Simulation summary

At the SCAN+rVV10 level, AmSb in R-3m, No. 166 shows a magnetization M of 0.00 μB/atom.

According to optB88-vdW, MnPd3Ag4 in Immm, No. 71 (spins ferromagnetic) has a near-Fermi-level density of states (DOS, window half-width ≈ 0.4 eV) of 0.325 states/eV per atom, a spin polarisation near the Fermi level of -19.34 % and a maximum site-projected spin moment of 4.012 Bohr magnetons.

According to hybrid DFT (HSE06), C10H8Br2F2N2Pd in P-1 (at 1 GPa) has a calculated electronic band gap of 3.59 eV.

According to TASK, Ga5H9 in I4mm, No. 107 (at 2 GPa) has a median optical transition energy of 6.281 eV.

At the DFT (r2SCAN) level, Mg4RuCu3 in P4/mmm, No. 123 shows a V/N of 15.0 Å^3/atom.

According to MACE-MPA-0 (machine-learned potential), Mn4Fe in I4/m (remark: doubtful: it relaxed to a cell whose proportions differ from the given one's by over 8%; without LO-TO splitting) has a top zone-centre optical mode of 221 cm⁻¹.

According to MGGAC, Zr2TiCN2 in P3m1, No. 156 (+2.4% shear strain between [0001] and [1-100]) has a near-Fermi-level density of states (DOS, window half-width ≈ 0.2 eV) of 0.311 states/eV per atom.

At the DFT (r2SCAN) level, Pb3CdSnTe5 in R3m shows an electron band mass of 0.13 m_0.

According to LDA+SOC, Na2Se in Pn-3m, No. 224 (on the lattice of Ag2Se) has a calculated electronic band gap of 1.32 eV.

According to OFR2, MnPt2Sn in Fm-3m, No. 225 has a V/N of 16.2 Å^3/atom.

According to DFT (LDA), C22H18O2 in P-1, No. 2 (at 2 GPa) has a calculated electronic band gap of 1.83 eV.

At the DFT (PBEsol) level, TaV2MoO6 in R3, No. 146 (-1.6% biaxial strain in the (0001) plane) (remark: doubtful: the cells may differ in a second way, such as a distortion that only some of them made, so their differences needn't come from the stated change) shows a magnetization M of 0.30 μB/atom.

According to vdW-DF-cx, Sr2TeCl2 in R-3m, No. 166 (remark: without LO-TO splitting) has a top zone-centre optical mode of 198 cm⁻¹.

At the DFT (LDA) level, BiSeBr in P2_1/m, No. 11 shows a strong optical absorption onset E_onset at 10 μm⁻¹ of 2.135 eV, an optical reflectivity at a wavelength of 589 nm of 39.81 %, a refractive index at a wavelength of 589 nm of 4.374, an optical constant k at λ = 589 nm of 0.431, a refractive index at a wavelength of 193 nm of 0.758 and an optical constant k at λ = 193 nm of 1.395.

At the DFT (r2SCAN) level, ordered Ga0.875Al0.125P0.25Sb0.75 in R3m, No. 160 shows a unit-cell edge length a of 4.231 Å, a unit-cell edge length c of 82.79 Å, a crystal density of 5.076 g cm⁻³ and a nearest-neighbor distance averaged over all atoms of 2.548 Å.

At the LDA+SOC level, TaPd in Pm-3m, No. 221 shows a ΔH_f of -0.03 eV/atom.

At the N12 level, Mg3La3RuPd2 in P-62m, No. 189 shows a near-Fermi-level density of states (DOS, window half-width ≈ 0.2 eV) of 0.776 states/eV per atom.

According to mBJ, C10H5Cl2NO2 in P-1, No. 2 (remark: doubtful) has a hole effective mass (harmonic mean over directions) of 7.394 m_0.

At the DFT (PBEsol) level, hexagonal Ni3Sn (-1% uniaxial strain along [0001]) shows a ΔE vs. the undeformed cell of 1.055 meV per atom and a σ (uniaxial, tension positive) of -2.662 GPa.

At the r²SCAN+D3(BJ) level, Ti4Ta4TeSe3 in I4mm shows a ΔH_f of -0.77 eV/atom.

At the DFT (r2SCAN) level, Ru2Pt7 in P-31m, No. 162 shows a near-Fermi-level density of states (DOS, window half-width ≈ 0.2 eV) of 1.389 states/eV per atom.

At the r²SCAN+SOC level, IrCoAl2 in P4/mmm, No. 123 (+1% biaxial strain in the (001) plane) shows a magnetization M of 0.10 μB/atom.

According to SevenNet-l3i5+D3(BJ) (machine-learned potential), Mg2GeTe4 in I-42m (remark: doubtful: it relaxed to a cell whose proportions differ from the given one's by over 8%) has an elastic modulus C44 of 16.52 GPa, a ν_VRH of 0.344, a longitudinal wave velocity of the polycrystalline aggregate of 2.837 km s⁻¹, a transverse acoustic velocity v_T in polycrystalline form of 1.384 km s⁻¹ and a Debye temperature from elastic constants of 144.1 K.

According to r²SCAN+D3(BJ), C18H10Cl2O2S2 in P-1, No. 2 (+1.5% uniaxial strain along [100]) has a ΔE vs. the undeformed cell of 0.071 meV per atom and a σ (uniaxial, tension positive) of 0.143 GPa.

According to rVV10, C10H8N2S2 in P21/c (at 3 GPa) has a calculated electronic band gap of 2.32 eV.

According to SevenNet-l3i5 (machine-learned potential), In2SiO in I-42d (remark: without LO-TO splitting) has a top zone-centre optical mode of 285 cm⁻¹.

According to AM05, USbAs in P4/nmm, No. 129 has a magnetization M of 0.46 μB/atom.

At the GAM level, CaLaCuSSe2 in Cmcm, No. 63 shows a ΔH_f of -1.22 eV/atom.

At the DFT (r2SCAN) level, HfNb6C2N5 in Imm2, No. 44 shows a unit-cell edge length a of 3.153 Å, a b-axis length of 4.421 Å, a unit-cell edge length c of 22.22 Å, a crystal density of 8.899 g cm⁻³, a nearest-neighbor distance averaged over all atoms of 2.198 Å and a minimum distance from C to its nearest neighbors of 2.185 Å.

At the hybrid DFT (HSE06) level, MnCo2Tl3 in P4/mmm, No. 123 (remark: doubtful) shows a ΔH_f of 0.27 eV/atom.

According to DFT (PBEsol), Rb3NbO8 in I-42m, No. 121 has a V/N of 16.5 Å^3/atom.

At the SCAN0 level, Sc2Te3 in Fddd, No. 70 (+2.4% shear strain between [100] and [001]) shows a calculated smallest direct gap of 1.505 eV.